* allochalcoselite (PbCu$_{6}$O$_{8}$Se$_{2}$Cl$_{5}$): r2SCAN+U calculated lowest direct bandgap 1.30 eV
* Sn$_{3}$Zn$_{2}$O$_{8}$ (#212): HSE06 hybrid DFT calculated lowest direct bandgap 3.59 eV
* Mg$_{2}$SrP$_{2}$ (#164): r2SCAN meta-GGA calculated lowest direct bandgap 2.64 eV
* monoclinic RuMgLaSrO₆ (Pc): HSE06 hybrid DFT calculated lowest direct bandgap 2.74 eV, calculated fundamental gap including spin–orbit effects 2.72 eV
* Y$_{6}$Ca$_{2}$BaO$_{12}$ (#174): PBE0 calculated lowest direct bandgap 5.31 eV, calculated density 5.16 g cm⁻³, formation energy with respect to competing phases 44 meV per atom
* HfAmBa$_{2}$O$_{6}$ (#123): HSE06 hybrid DFT calculated lowest direct bandgap 2.62 eV
* Sc3MoO6 (Ia-3): HSE06 hybrid DFT calculated lowest direct bandgap 3.08 eV, calculated fundamental gap including spin–orbit effects 3.06 eV, calculated density 4.57 g cm⁻³, formation energy with respect to competing phases 16 meV per atom
* Ag2ZnSnTe4 (I-4): HSE06 hybrid DFT calculated lowest direct bandgap 0.90 eV, calculated fundamental gap including spin–orbit effects 0.67 eV, calculated density 5.83 g cm⁻³, formation energy with respect to competing phases -13 meV per atom
* GeTe$_{2}$O$_{6}$ (#14): r2SCANh calculated lowest direct bandgap 5.39 eV, calculated fundamental gap including spin–orbit effects 5.25 eV, calculated density 5.13 g cm⁻³, formation energy with respect to competing phases -14 meV per atom
* SnSr$_{2}$Se$_{4}$ (#40): HSE06 hybrid DFT calculated lowest direct bandgap 2.90 eV
* MgAg$_{2}$GeS$_{4}$ (#7): HSE06 hybrid DFT calculated lowest direct bandgap 2.57 eV
* Pd$_{2}$MnZn$_{2}$O$_{8}$ (#12): HSE06 hybrid DFT calculated lowest direct bandgap 2.80 eV, calculated fundamental gap including spin–orbit effects 2.63 eV
* Na2HgGeO4 (I-4): HSE06 hybrid DFT calculated lowest direct bandgap 3.05 eV
* BaGeTeO$_{6}$ (#188): HSE06 hybrid DFT calculated lowest direct bandgap 5.30 eV, calculated fundamental gap including spin–orbit effects 4.99 eV
* GaPSe$_{2}$S$_{2}$ (#5): HSE06 hybrid DFT calculated lowest direct bandgap 2.95 eV
* Co$_{3}$B$_{2}$O$_{6}$ (#58): HSE06 hybrid DFT calculated lowest direct bandgap 4.46 eV, calculated density 4.68 g cm⁻³, formation energy with respect to competing phases 28 meV per atom